Calculated properties

## amorphous 2:1:2 indium-gallium-zinc oxide, In atom (with a share of the trapped electrons; neighbours O at 2.23, 2.25, 2.25, 2.27 and 2.35 Å; nearest metal Zn at 2.96 Å; 1.68 Å from the defect) at an O vacancy (charge 0; the missing O was bonded to 2 In and 1 Zn; nearest metals In at 1.7 Å, In at 1.9 Å, Zn at 2.0 Å, Zn at 2.9 Å and Ga at 3.6 Å)
r2SCAN ΔSCF results
remark: not checked against measurements; a learned potential made the glass
In 3d chemical shift in binding energy, referenced to the average of all In sites in the defect-free film: -0.50 eV

## single Cu_Ti substitution 0.2 Å below the (100) surface of TiN
rev-vdW-DF2 results
z(Cu) − z(top atoms of clean surface): 0.21 Å
deviation of the copper atom from the regular lattice position: 0.39 Å
distance between Cu and the closest N atom: 2.10 Å
distance between Cu and the closest Ti atom: 2.88 Å
net Bader charge of Cu: 0.67 e
maximum host-atom displacement Δr_max: 0.08 Å

## 4H-SiC, N–P complex (N(C)–P(Si)), 4H polytype, charge 0, Cs symmetry, local vibrational mode: the 3rd highest of 3, mostly of atoms other than the defect's P and N, in a phonon gap
r²SCAN results
remark: its lab check passed, but had no case like this
harmonic frequency: 678 cm⁻¹

## amorphous 10:1:1 indium-gallium-zinc oxide, O atom (bonded to 3 In; 3.55 Å from the defect) at interstitial H (charge +1; as a hydroxyl; nearest metals Zn at 2.5 Å, In at 2.8 Å, In at 2.9 Å, In at 3.0 Å and In at 3.0 Å)
HSE06 on r2SCAN geometries results
remark: such values missed their lab check; a learned potential made the glass; the structure isn't a minimum in HSE06; includes a lasting rearrangement of the glass
oxygen-17 quadrupolar coupling C_Q: 3.72 MHz

## initially bare α-MoO3(010), after replacing 7.0 O per nm² by S, 1.29 nm² cell
r2SCAN+rVV10 results
remark: from a provisional projection; the slab may be too thin
ICOHP(S-Mo), mean for added S bonded to 1 Mo: -7.71 eV
⟨ICOBI⟩(S–Mo), added S, CN_Mo = 1: 1.96

## MoF₅(ads) on NH-precovered Mo(110) with a NH areal density of 10.7 × 10^14 cm⁻², 1.12 nm² surface supercell
optB88-vdW//rev-vdW-DF2 results
remark: the same calculation in rev-vdW-DF2 missed its lab check on clean surfaces; the layer rearranges into a higher form than its reference, and a lower one may exist; an adsorbed state may be short-lived; it may split as it lands
surface binding energy of the adsorbate, Eb (negative if bound): -2.66 eV
ΔΔE_ads vs. clean surface (positive = weaker binding): 1.42 eV

## 4H-SiC(1-100)/SiO₂ interface structure, interstitial H (charge -1; 1.2 Å into the amorphous SiO2 from the interface; nearest its centre are H at 0.0 Å, O at 1.0 Å and O at 1.5 Å) in a stack
PBEsol on HSE06 geometries results
remark: atoms' shifts narrowly missed their lab check; one small model of the interface; its carriers may lie in a trap of the stack's own; atoms move off their sites; the H stays a proton, with its electrons on the stack's own atoms
initial-state O 1s binding energy shift due to the defect, for a single atom 1.0 Å from the defect centre: -0.56 eV
initial-state O 1s binding energy shift due to the defect, for a single atom 1.5 Å from the defect centre: -0.09 eV
initial-state Si 2p BE shift due to the defect for the atom with the lower of 2 distinct values 2.4 Å from its center: -0.53 eV
initial-state Si 2p core-electron binding energy shift (ΔCEBE) induced by the defect on one atom lying 2.4 Å from its centre, the higher in value of 2 classes at that radius: -0.38 eV
initial-state O 1s binding energy shift due to the defect, for a single atom 2.5 Å from the defect centre: -1.24 eV
initial-state Si 2p binding energy shift due to the defect, for a single atom 2.5 Å from the defect centre: -0.62 eV

## the aqueous cleavage of the Si-Sn bond of SiH2(OH)-SnH3 (a cluster model of SiGeSn) by HF2⁻, 3 further explicit waters, etchant at 1 mol/L, associative path
DLPNO-CCSD(T)/CBS//B3LYP-D4 plus ωB97M-V/SMD solvation results
remark: this method missed its lab check; rough, as its top isn't a saddle
Gibbs energy of activation at 25 °C taken as the largest increase from the reactants or any preceding minimum: 46.6 kJ/mol
log₁₀(k_TST/s⁻¹) per bond (25 °C, [etchant] = 1 M): 4.6

## β-Si3N4(0001) with 6.0 NH2 and 6.0 NH per nm², band of the rock of CH3 bonded to Si (the higher in wavenumber of 2 such; 2 modes per cell) at the reacting site after the step N-H* + SiMe2(NMe2)2 → N-SiMe2(NMe2)* + HNMe2, 1.5 nm² cell
PBEsol results
remark: not checked against measurements; the product may have lower forms
IR intensity per cell with the field normal to the surface: 10 km/mol

## gaseous MoMeF4, name: tetrafluoro(methyl)molybdenum
binary-encounter-Bethe (BEB) theory on G0W0 levels//ωB97X-D3(BJ) results
remark: not checked against measurements
electron collisional ionisation rate coefficient in a Maxwellian plasma with kT_e = 2 eV: 8.8e-17 m³/s
electron collisional ionisation rate coefficient in a Maxwellian plasma with kT_e = 3 eV: 9.9e-16 m³/s
electron collisional ionisation rate coefficient in a Maxwellian plasma with kT_e = 5 eV: 8.8e-15 m³/s
electron collisional ionisation rate coefficient in a Maxwellian plasma with kT_e = 10 eV: 6e-14 m³/s

## a-InZnO (In:Zn = 2:1), O atom (bonded to 3 In at 2.13 to 2.18 Å), pristine, quenched model 3
HSE06 on r2SCAN geometries results
remark: such values missed their lab check; a learned potential made the glass
oxygen-17 quadrupolar coupling C_Q: 3.53 MHz

## hydroxylated rutile SnO₂(110) with 4.7 terminal OH and 4.7 bridging OH per nm², reaction O-ZnCl* + H2O → O-Zn(OH)* + HCl (co-reactant's ligand exchange; following O-H* + ZnCl2 → O-ZnCl* + HCl; the grafted Zn is bonded to one O and one OH of the surface), surface cell area 1.29 nm²
r2SCAN+rVV10 results
remark: other bonds change too; sensitive to the slab's thickness
ZPE contribution to the overall reaction energy, with reactants and products both at infinite separation: -0.01 eV

## w-InN, B atom occupying an In lattice site (B(In)), defect charge +1, 1 unpaired spin, with off-site relaxation of B
PBEsol results
remark: from a small supercell, whose images affect the defect strongly; the host's gap nearly or wholly closes in this functional; sensitive to a small gap between the defect's levels
B self-force constant along the softest principal axis: 13.6 eV/Å²
middle eigenvalue of the on-site force-constant matrix of B: 22.5 eV/Å²
on-site force constant of B along the stiffest direction: 22.7 eV/Å²

## amorphous 5:1:6 indium-gallium-zinc oxide, 6 Ga atoms, pristine, quenched model 7
r²SCAN results
remark: not checked against measurements; a learned potential made the glass
average initial-state Ga 1s binding energy shift of the 6 atoms coordinated by 4 O, relative to the average over all Ga atoms: 0.00 eV

## zinc-blende ZnSe (F-43m), interstitial Fe, charge +1, 3 unpaired electrons
r²SCAN results
d(Fe–Se) for the 4th–6th nearest Se atoms: 2.89 Å
bond-stretching force constant k between Fe and its 4th through 6th closest Se atoms: 0.7 eV/Å²

## reaction Rh(acac)(CO)2* → Rh(acac)(CO)* + CO* on Rh(111) precovered with 7.6 CO per nm², 1.57 nm² cell, acac: acetylacetonate
RPBE//rev-vdW-DF2 results
remark: the reactant is unbound in this method, so this means little
activation energy from the adsorbed reactant: 0.51 eV

## bare NiSi(010), in the setting Pnma, whose b is the shortest axis, surface Si atom (bonded to 4 Ni and Si, and to Ti of the adsorbate; 0.1 Å below the adsorbate-free surface's top heavy atom) beside reacted TiBr4 (split into Br3Ti (on Ni and Si) and Br (on Si)), coverage 0.89 per nm²
RPBE ΔSCF on r2SCAN+rVV10 geometries results
remark: its lab check passed, but had no case like this; the thin slab distorts; the surface is metastable, as it has a lower form; other products may be lower
Si 2p3/2 core-level binding energy (CLBE, Fermi-level reference, aligned to one measured peak): 99.14 eV
Si 2p3/2 core-level shift with respect to the substrate line: -0.54 eV

## amorphous InGaZnO4 (cooled at 3 K/ps), Zn atom (bonded to 4 O; 2.91 Å from the defect) (the higher in shift of 2 such) at an O vacancy with one H 3.6 Å away (charge -1; as H on metal; the missing O was bonded to 2 In and 1 Zn; the metals nearest to the vacant site are Zn at 1.4 Å, Ga at 1.5 Å, In at 2.4 Å, Zn at 2.9 Å and Zn at 3.5 Å)
r²SCAN results
remark: not checked against measurements; a learned potential made the glass; metals trap two of the electrons, and in HSE06 such forms are almost never as stable as charge +1; without the cell's charged background, about 0.2 eV higher per unit of positive charge; with the core hole its sign may differ
initial-state Zn 1s core-level shift (CLS) from the mean Zn binding energy in the defect-free film: 0.40 eV
Zn 1s binding energy shift in the initial-state approximation, relative to the same atom without the defect: 0.26 eV

## amorphous 2:3:1 indium-gallium-zinc oxide, O atom (bonded to 1 In, 1 Ga and 1 Zn at 1.83 to 2.18 Å), pristine, quenched model 6
HSE06 on r2SCAN geometries results
remark: such values missed their lab check; a learned potential made the glass
oxygen-17 quadrupolar coupling C_Q: 6.16 MHz

## near-interface carbon interstitial in Al₂O₃/4H-SiC(0001), 0.5 Å past interface 2 into amorphous Al₂O₃ on the 4H-SiC(000-1) C face, bonds to 1 C and 3 Si when charged +2, to 2 Al, 1 C and 1 Si when charged -4
r²SCAN results
remark: one site in one model; a metastable level in HSE06; includes a wider rearrangement of the stack; its depth differs with its charge; the same calculation in HSE06 missed its lab check
thermodynamic transition level ε(+2/+1) relative to the 4H-SiC valence band maximum: 0.69 eV
thermodynamic transition level ε(+1/0) relative to the 4H-SiC valence band maximum: 0.25 eV

## Li interstitial in a-Ta₄₀W₃₅Si₂₅, initially placed in the largest voids and relaxed, averaged over sites
RPBE on r2SCAN geometries results
remark: not checked against measurements; a learned potential made the glass; the glass settled further at some sites
solution energy relative to bulk Li: 0.86 eV

## tetragonal SnO₂ (P42/mnm) with 4.17% of the Sn atoms replaced by V (1.1×10²¹ cm⁻³), regularly spaced neutral dopants, constrained to the pristine r2SCAN cell, no SO coupling
TASK on r2SCAN geometries results
remark: not checked against measurements
theoretical mean energy of the second-lowest majority-spin V d gap level relative to the VBM: 2.38 eV
theoretical bottom of the second-lowest majority-spin V d level in the gap (above the valence band edge): 2.30 eV
theoretical top of the second-lowest majority-spin V d level in the gap (above the valence band edge): 2.45 eV
filling of the second-lowest majority-spin V d level in the gap: 0.0 %
share on V of the second-lowest majority-spin V d level in the gap: 83 %

## fluorinated monoclinic HfO2(-111), with 18.3 F per nm², reaction Hf(CH3COO)2* + 2 F* → Hf vacancy + HfF2(CH3COO)2(g) at a top Hf atom (originally bonded to 6 F; already out on the surface, 6.3 Å from its lattice site), in a rebuilt form of the surface, 1.31 nm² cell
RPBE//r2SCAN+rVV10 results
remark: not checked against measurements; the surface has many rebuilt forms, and lower ones may exist; the surface is metastable, as it has a lower form
desorption energy of the volatile etch product: -0.14 eV

## ZrF₄ in the amorphous phase, reaction Zr* + 4 F* + 2 Zn(C2H5)2(g) → Zr vacancy + ZrF2(C2H5)2(g) + 2 ZnF(C2H5)(g) at a top Zr atom (originally bonded to 6 F), surface unit cell of 1.39 nm²
r2SCAN+rVV10 results
remark: this method missed its lab check on which materials etch; one site of one small amorphous model
overall reaction energy per atom removed: 5.31 eV

## Ni₂Si (No. 62), sulfur trapped by the nickel vacancy, S–vacancy complex on the most favourable inequivalent Ni site, 8-fold Ni coordination, with one Si displaced from its own site into an Ni site, with vacancy formation, S drawn from H₂S giving off H₂, Ni reservoir the pure element
RPBE on rescaled r2SCAN geometries results
remark: not checked against measurements
solution energy without ZPE correction: 3.59 eV
heat of solution with the ZPE correction calculated in r2SCAN: 3.51 eV

## reaction Ru(acac)2(CO)2* → Ru(CH3C(O)CC(CH3)O)(acac)(CO)2* + H* on Al-terminated RuAl(100) precovered with 1.9 CH3CH(CH2)CH3 per nm², 1.61 nm² cell, acac: acetylacetonate
r2SCAN+rVV10//rev-vdW-DF2 results
remark: the same calculation in rev-vdW-DF2 missed its lab check on clean surfaces' barriers
activation energy from the adsorbed reactant: 1.21 eV
transition-state energy relative to that on the clean surface, both referenced to the gas phase: -0.13 eV

## reaction Ti(C6H6)2(g) + 4 SiH2I2(g) → TiSi2(s) + 2 C6H6(g) + 2 SiHI3(g) + 2 H2(g) + 2 HI(g)
ωB97M-V with measured sublimation enthalpies and rev-vdW-DF2's formation energy of the solid results
remark: this method missed its lab check
298 K reaction enthalpy: -1.52 eV

## wurtzite GaN, Ca–vacancy complex (Ca(Ga)–Va(N)), charge +1, spin 1/2, about Cs symmetry, nucleus: N with 4 Ga at 1.90 to 1.97 Å, 1.9 Å from the atom with the most spin, mean of 2 alike
HSE06 results
p-orbital spin population in the atom's PAW sphere: 0.021 electrons

## N₂O adsorbed on a bare GaAs(110) slab, coverage 0.74 per nm², reacted: split into N2 (unbound) and O (on Ga), 1 N-O bond opened
RPBE-D3//r2SCAN+rVV10 results
remark: the same calculation in r2SCAN+rVV10 missed its lab check; other products may be lower
reaction energy for chemisorption from the gas, with reaction at the surface (negative = exothermic): -2.29 eV

## bare Cu(111), surface Cu atom (bonded to 9 Cu, and to W of the adsorbate; 0.1 Å below the adsorbate-free surface's top heavy atom) beside the adsorbed product of the step WCl4* → WCl3* + Cl* (earlier: WCl5 dissociates at its bond to Cl), coverage 1.14 per nm²
PBEsol ΔSCF on r2SCAN+rVV10 geometries results
remark: its lab check passed, but had no case like this; the product may have lower forms
Cu 2p3/2 core-level binding energy (CLBE, Fermi-level reference, aligned to one measured peak): 932.94 eV
Cu 2p3/2 core-level shift with respect to the substrate line: 0.13 eV

## non-crystalline Ga₂O₃, O atom (neighbours Ga at 1.89 Å (which has 4 O), Ga at 1.92 Å (4 O), Ga at 1.93 Å (5 O); 2.17 Å from the defect) at an O vacancy holding one H (charge +1; as H on metal; the missing O was bonded to 3 Ga; nearest metals Ga at 1.9 Å, Ga at 2.0 Å, Ga at 2.4 Å, Ga at 2.8 Å and Ga at 3.6 Å)
HSE06 on r2SCAN geometries results
remark: such values missed their lab check; a learned potential made the glass
oxygen-17 quadrupolar coupling C_Q: 6.66 MHz
quadrupolar asymmetry: 0.14

## hexagonal BN, N–vacancy complex (N(B)–Va(B)), at the measured lattice, charge 0, spin 1/2, about Cs symmetry, nucleus: N with 3 N at 1.23 to 1.39 Å, part of the defect, 3.92 Å from the atom with the most spin
r2SCAN on HSE06 geometries results
e²Qq/h (¹⁴N): 1.70 MHz
integrated spin magnetization in the atom's Voronoi volume: -0.003 electrons